Ho₁₃Cr₅Sb₆O₄₂ (C2/m, monoclinic), temperature: 300 | r2SCAN+U (remark: without scattering by spins) | directionally averaged isotopically pure lattice thermal conductivity κ_lat at 300 K from the Boltzmann transport equation with r²SCAN+U: 2.25 W/(m K)
Mg₁₇CoO₁₈ (P-3m1, trigonal), temperature: 300 | r2SCAN+U (remark: without scattering by spins) | directionally averaged isotopically pure lattice thermal conductivity κ_lat at 300 K from the Boltzmann transport equation with r²SCAN+U: 31.56 W/(m K)
CoMoTeO₆ (P2₁2₁2, orthorhombic) | r2SCAN+U+rVV10 (remark: without scattering by spins) | directionally averaged isotopically pure lattice thermal conductivity κ_lat at 300 K from the Boltzmann transport equation with r²SCAN+U: 2.62 W/(m K) | lattice thermal conductivity along the most conductive direction at 300 K (BTE, r2SCAN+U): 3.55 W/(m K)
Mg₄VO₅ (P-3m1, trigonal), temperature: 300 | r2SCAN+U (remark: without scattering by spins) | directionally averaged isotopically pure lattice thermal conductivity κ_lat at 300 K from the Boltzmann transport equation with r²SCAN+U: 29.19 W/(m K)
HfW₂₄O₅₀ (P3, trigonal), temperature: 300, grain: 50 | r2SCAN+U | directionally averaged isotopically pure lattice thermal conductivity κ_lat at 300 K from the Boltzmann transport equation with r²SCAN+U: 15.86 W/(m K) | four-phonon scattering fraction for heat-carrying modes at 300 K from the Boltzmann transport equation with r2SCAN+U: 1.4 % | phonon mean free path at 50% cumulative lattice thermal conductivity at 300 K (BTE, r2SCAN+U): 282.9 nm
Nd₃Ni₂TaO₉ (P2₁/c, monoclinic) | r2SCAN+U (remark: without scattering by spins) | directionally averaged isotopically pure lattice thermal conductivity κ_lat at 300 K from the Boltzmann transport equation with r²SCAN+U: 3.22 W/(m K)